DFT results

According to r²SCAN, AgCa8Zn2 [C2/m, monoclinic] has a mean atomic volume of 32.1 Å³ per atom.

According to r²SCAN+rVV10, Au-197 Moessbauer spectrometry of AuBa2NPt [P4/mmm, tetragonal] has a QS(Au) of -0.79 mm/s, an Au-site V_zz of -7.48 ×10²¹ V/m² and a η_Q(Au) of 0.00.

According to HSE06 + SOC, the Hg0.125Zn0.75Mg0.125S–MgSe0.75S0.25 heterointerface (substrate: GaAs(001)) (remark: the hole barrier from the first layer into the second missed its lab check) has a valence band step from MgSe0.75S0.25 to Hg0.125Zn0.75Mg0.125S of 0.406 eV.

According to r²SCAN, SrPtSn2 [Immm] has a Pt-site V_zz of -14.3 ×10²¹ V/m² and a η_Q(Pt) of 0.77.

According to r²SCAN, CuF2Ni [R-3m, rhombohedral] has a Weiss constant θ of 64 K.

At the HSE06 + SOC level, Ba4Se3Si2Te5 [P1, triclinic] shows a n_i(900 K) of 3.7e+14 cm^-3.

According to r²SCAN, Ir-193 Moessbauer spectrometry of IrMg8Rh2 [C2/m, monoclinic] has a QS(Ir) of -1.63 mm/s, an Ir-site V_zz of -10.5 ×10²¹ V/m² and a η_Q(Ir) of 0.24.

At the r²SCAN level, a neutral Sr monovacancy (V_Sr) in Ca2Pd2Pt7Sr [R-3m, rhombohedral] (at the Sr-rich extreme) (remark: ends as Ca on Sr's site beside a vacancy of Ca) shows a defect formation enthalpy ΔH_f of 3.73 eV.

At the HSE06 + SOC level, CdC6O4Cl2·3H2O [C2/c, monoclinic] shows an intrinsic Seebeck coefficient along the direction of highest electrical conductivity at 900 K of 873 μV K⁻¹, a thermopower S at 900 K (undoped, direction of second-highest electrical conductivity) of -958 μV K⁻¹ and a Seebeck coefficient α without doping (third most conductive axis, T = 900 K) of 1122 μV K⁻¹.

According to r²SCAN, CaPbSr [Pnma, orthorhombic] has a polaronic electron mass of 0.27 mₑ and a hole polaron effective mass of 0.34 mₑ.

According to r²SCAN, MoO2 [P-421m] has an enthalpy of formation of -2.08 eV atom⁻¹. Experimentally, MoO2 (P21/c) has a formation enthalpy of -142.8 kcal/mol, or -2.064 eV/atom.

At the r²SCAN+rVV10 and r²SCAN level, AlInSb2 [I-42d, tetragonal] shows a hole polaron effective mass of 0.37 mₑ.

According to r²SCAN, Co2GaGe [P4/mmm, tetragonal] has a spin-wave stiffness coefficient of 972 meV Å² and an exchange stiffness constant of 12 pJ/m.

According to r²SCAN+rVV10, As3Cd2Ge2P [C2, monoclinic] has a per-axis rms displacement of Cd atoms from equilibrium at 0 K of 0.046 Å, a per-axis rms displacement of Ge atoms from equilibrium at 0 K of 0.042 Å, a per-axis rms displacement of As atoms from equilibrium at 0 K of 0.042 Å and a per-axis rms displacement of P atoms from equilibrium at 0 K of 0.050 Å.

At the r²SCAN level, La2PdAu [Pmc21] shows an absolute value of the nuclear quadrupole coupling constant of gold of 207 MHz and a highest pure quadrupole resonance frequency of gold of 112 MHz.

According to r²SCAN, Fe4Hf5Ti [P4/mmm, tetragonal] has a N(E_F) with SOC of 0.40 per eV per atom and a cohesion energy calculated with SO coupling of 5.41 eV atom⁻¹.